Calculated properties

Mn3Co3Al2N2 (Pmmm) by GGA-PBE (remark: doubtful: it includes the strain energy of another functional's geometry) → ΔE<sub>f</sub> -0.32 eV atom⁻¹
CuSn<sub>3</sub>O<sub>4</sub> (P4mm) by optB88-vdW → density of states within about 0.2 eV of the Fermi energy 0.212 states/eV per atom
HfZrN<sub>2</sub> (P4/mmm) by GGA-PBEsol (remark: without LO-TO splitting) → highest-frequency Γ mode without LO–TO splitting 526 cm-1
zinc-blende SiGe by DFT-LDA → Hill-averaged shear modulus G<sub>H</sub> 62.59 GPa, modulus of elasticity (Hill average) 151.1 GPa, total energy with respect to the Pmm2 structure 7.77 meV/atom, Poisson's ratio from the Hill-averaged bulk and shear moduli 0.207, estimated Vickers hardness (empirical correlation) 9.451 GPa